DFT results

formula, symmetry, system, theory, remark, calculated band gap [eV]
MgAlIn2, I-4m2, "+3% biaxial strain in the (001) plane, other dimensions held", TM, -, 0.00
Cr2InGaO8, Imm2, -, hybrid DFT (HSE06), doubtful, 1.27